Simulation summary

PBEsol ΔSCF on HSE06 geometries gives a Si atom (bonded to 5 O at 1.65 to 1.84 Å; 1.8 Å from the defect's centre; 2.3 Å into the amorphous SiO2 from the interface) at an O dangling bond (backed by one Si) (charge -1; 2.6 Å into the amorphous SiO2 from the interface) in a stack of Si(001)–SiO$_{2}$ interface model 2 (remark: atoms' shifts narrowly missed their lab check; one small model of the interface; the frozen core made Si's shifts 12% too large in test molecules) a Si 2p binding energy shift with respect to the same atom without the defect of -1.22 eV, a contribution of initial-state effects to the silicon 2p XPS shift compared with the same atom without the defect of -1.06 eV and a core-hole screening contribution to the Si 2p shift with respect to the same atom in the absence of the defect of -0.16 eV. r2SCAN ΔSCF predicts that the B$_{Si}$–Se$_{Si}$ pair in c-Si (charge +1, atom: Si with 3 Si at 2.35 to 2.36 Å and 1 Se at 2.50 Å, 2.5 Å from the defect) (remark: such values missed their lab check; one k-point can split like atoms by about 0.3 eV; the frozen core may make Si's shifts 10 to 20% too large; less sure, as charge may have moved towards the hole) has a change in silicon 2p binding energy from its perfect-crystal value of 1.14 eV and a final-state contribution to the Si 2p core-level shift relative to the perfect crystal of -0.06 eV.